vacuum-separated HfO2 (101) slab containing 5 cation planes and constructed from the tetragonal structure (space group P42/nmc), orientation given for a 3.6 × 3.6 × 5.2 Å bulk cell, top and bottom each with 4 × (O exchanged for 2 F) per 45 Å²; r2SCAN+rVV10 (remark: not checked against measurements; it may have no barrier to the lower form; only metastable); Δd_1,2/d_bulk (cation layers counted from the surface, average of both surfaces): 13.2 %; Δd_2,3/d_bulk (cation layers counted from the surface, average of both surfaces): 0.8 %